{"formula": "PdCuZnAl", "case": "slab model of the (110) surface, about 11 Å thick, with Sn for the outermost Al", "xc": "HSEsol", "work function [eV]": 4.62}
{"formula": "PtAg2", "case": "slab model of the (10-11) surface, about 11 Å thick ({511} on the underlying cubic axes)", "xc": "r²SCAN", "work function [eV]": 4.60}
{"formula": "cubic MgScPtAu(110) surface", "sg": "#216", "case": "4.6 Å film", "xc": "MS0", "work function [eV]": 3.81}
{"formula": "TiPt2Zn2", "sg": "C2/m", "case": "(001) surface, 13.3 Å film", "xc": "BEEF-vdW", "work function [eV]": 4.74}
{"formula": "tetragonal Au3Cu(100) surface", "sg": "#139", "case": "5.9 Å film", "xc": "r²SCAN", "work function [eV]": 4.95}
{"formula": "orthorhombic VW3N4(100) surface", "sg": "#44", "case": "4.2 Å film", "xc": "GGA-PBEsol", "work function [eV]": 4.27}
{"formula": "ScHfZn2", "case": "slab model of the (110) surface, about 9 Å thick, with Ag for the outermost Hf", "xc": "BEEF-vdW", "work function [eV]": 3.92}
{"formula": "monoclinic MgRuO4(001) surface", "sg": "#13", "case": "7.6 Å film", "xc": "AM05", "work function [eV]": 5.51}